| crystal | functional | remark | Schottky barrier height for electrons [eV] | Schottky barrier height for holes [eV] |
|---|---|---|---|---|
| P63/mmc Hf2S(0001) on F-43m ZnTe(110) | r2SCAN+rVV10 with HSE06 band edges | this method failed a lab check: a barrier's change between two metals on one substrate | 0.591 | 1.44 |
| YCu5(10-10) deposited on hexagonal CdS(10-10) | r2SCAN+rVV10 with HSE06 band edges | this method failed a lab check: a barrier's change between two metals on one substrate | -0.259 | 2.45 |
| W on CdSe(000-1) | r2SCAN with HSE06 band edges | this method failed a lab check: a barrier's change between two contacts on one III–V crystal; this method failed a lab check: a barrier's change between two nitrides or other such compounds on Si or Ge | 0.466 | 0.948 |
| MoP(10-11) deposited on InPO4(001) | r2SCAN+rVV10 with HSE06 band edges | this method failed a lab check: a barrier's change between two metals on one substrate | 2.07 | 2.46 |
| Pd4S(100) deposited on cubic GaN(110) | r2SCAN+rVV10 with HSE06 band edges | this method failed a lab check: a barrier's change between two metals on one substrate | 1.31 | 1.69 |
| tetragonal MoO2(100) deposited on MgV2O6(001) | r2SCAN+rVV10 with HSE06 band edges | this method failed a lab check: a barrier's change between two metals on one substrate | 2.45 | 1.53 |
| hexagonal NbN(10-10) deposited on HgCdTe2(001) [zincblende (100)] | r2SCAN+rVV10 with HSE06 band edges | this method failed a lab check: a barrier's change between two metals on one substrate | 0.572 | -0.139 |
| IrO2(110) deposited on SrTiO3(100), fit 2 | r2SCAN+rVV10 with HSE06 band edges | this method failed a lab check: a barrier's change between two metals on one substrate | 0.804 | 2.53 |